DFT results

- ZrSnSe4 in P-4m2: SevenNet-l3i5 (machine-learned potential) (remark: without LO-TO splitting) maximum zone-center phonon frequency (no LO-TO splitting) 192 cm⁻¹
- PbZrO2Se in P4/mmm: DFT (PBEsol) (remark: without LO-TO splitting) maximum zone-center phonon frequency (no LO-TO splitting) 411 cm⁻¹